Calculated properties

When the gas-phase dissociative electron attachment e⁻ + PGMEA → CH3OCH2C(CH3)OC(O)CH3⁻ (as loosely held pieces) + H (parent molecule: 1-methoxy-2-propyl acetate) is calculated with ωB97M-V//ωB97X-D3(BJ) (remark: not checked against measurements), the thermodynamic threshold energy at 0 K is 2.86 eV. We ran rev-vdW-DF2 on NiO(EtCp) adsorbed on Ni(111) and found that its shortest bond from adsorbate Ni to surface Ni is 2.38 Å, its d$_{min}$(O–Ni), adsorbate O to surface Ni is 1.88 Å, its longest carbon-carbon bond length in the adsorbate is 1.53 Å, its longest intra-adsorbate Ni-C bond length is 2.14 Å and its d_Ni–O of the adsorbed species is 1.87 Å. When the reaction CO$_2$* → CO* + O* on Mo(110) precovered with 7.1 CO per nm² (supercell area of 1.12 nm²) is calculated with rev-vdW-DF2 (remark: this method missed its lab check on clean surfaces' barriers; any barrier to entering the layer is left out; no saddle, as the path falls straight to the products), the apparent barrier along the proposed path, referenced to the gas-phase reactant is -0.87 eV. When Al(CH$_3$) adsorbed on Al-terminated θ-CuAl$_2$(001) (supercell area of 1.46 nm²) is calculated with rev-vdW-DF2, the φ (coverage 0.7 nm⁻²) is 4.12 eV, the average QTAIM (Bader) charge per adsorbate at 0.7 nm⁻² is 0.37 e and the φ (coverage 9.6 nm⁻²) is 4.29 eV. When the Si-terminated C49-TiSi$_2$(021) slab (cell edges a < c < b) with adsorbed SiBr$_4$ is calculated with rev-vdW-DF2, the adsorption-induced change in zero-point energy is 0.02 eV, the q$_{ads}$ (Bader) is -0.02 e, the work function change upon adsorption at one adsorbate per 1.36 nm² is -0.20 eV and the largest harmonic frequency of the adsorbed species is 473 cm-1. When N interstitial at the (111) coherent twin boundary in cubic Al in Fm$\bar{3}$m, no. 225 (relative to the most stable bulk site) is calculated with RPBE on rescaled r²SCAN geometries (VASP) (remark: not checked against measurements), the site energy ΔE for 4-fold Al coordination, 1.7 Å from the central plane of the planar defect is -0.005 eV. We ran r2SCAN on a substitutional C impurity at the O site paired with an interstitial Na atom in alpha-quartz SiO$_2$ (charge state -1) (remark: such values missed their lab check) and found that its initial-state Si 2p core-level binding energy shift relative to the pristine crystal for an atom 3.3 Å from the defect center is -1.74 eV, its initial-state O 1s core-level binding energy shift relative to the pristine crystal for an atom 3.4 Å from the defect center is -1.13 eV, its initial-state Si 2p core-level binding energy shift relative to the pristine crystal for an atom 3.7 Å from the defect center is -1.77 eV, its initial-state O 1s core-level binding energy shift relative to the pristine crystal for an atom 3.9 Å from the defect center is -1.16 eV, its initial-state Si 2p core-level binding energy shift relative to the pristine crystal for an atom 4.0 Å from the defect center is -2.19 eV and its initial-state O 1s core-level binding energy shift relative to the pristine crystal for an atom 4.1 Å from the defect center is -0.94 eV. We ran r²SCAN + harmonic transition-state theory on V_O near the SiO$_2$/GaN interface on the polar faces of GaN (0.7 Å into the amorphous SiO2 from interface 1, the Ga face, (0001), of GaN against SiO2, total charge 0, reaction: the O vacancy + H2 → 2 H on its cations) (remark: one path at one site in one model; only H's modes are counted; no tunnelling; not checked against measurements) and found that its forward kinetic isotope effect, k$_H$/k$_D$, at 125 °C is 2.1, its forward kinetic isotope effect, k$_H$/k$_D$, at 400 °C is 1.9, its k$_H$/k$_D$ for the reverse reaction at 125 °C is 1.6 and its k$_H$/k$_D$ for the reverse reaction at 400 °C is 1.5.